[hybrid DFT (HSE06)] YTi₂Rh₃ (P4/mmm, tetragonal) (remark: doubtful: it includes the strain energy of another functional's geometry): E_form = -0.98 eV per atom
[AM05] BaMgAu₂In₂ (P3̄m1, trigonal) (remark: doubtful: it includes the strain energy of another functional's geometry): E_form = -0.51 eV per atom
[r2SCAN+SOC] AgMgSn (I4mm, tetragonal): E_form = -0.03 eV per atom
[SG4] LiCd₂GaS₄ (I4̄2m, tetragonal) (remark: doubtful: it includes the strain energy of another functional's geometry): E_form = -0.76 eV per atom
[rVV10] GeIn₂Te₄ (R3m, rhombohedral): E_form = -0.20 eV per atom
[rev-vdW-DF2] Mg3ZnGa2Al3 (P-62m): E_form = -0.12 eV per atom
[DFT (LDA)] As₃O₄I (P4/mmm, tetragonal): E_form = -1.05 eV per atom
[DFT (LDA)] ordered Ta₁.₅Nb₀.₅W₃Ni (Immm, orthorhombic) (remark: doubtful: it includes the strain energy of another functional's geometry): E_form = 0.08 eV per atom
[r2SCAN+D3(BJ)-ATM] Ga₃GeCN₃ (Pm, monoclinic): E_form = -0.41 eV per atom
[WC] MoAlB₄ (P6/mmm, hexagonal) (remark: doubtful: it includes the strain energy of another functional's geometry): E_form = -0.20 eV per atom
[DFT (PBEsol)] ordered MgP₀.₅Sb₁.₅ (Cmc2₁, orthorhombic): E_form = 0.02 eV per atom
[DFT (r2SCAN)] YScPdZn (Amm2, orthorhombic): E_form = -0.61 eV per atom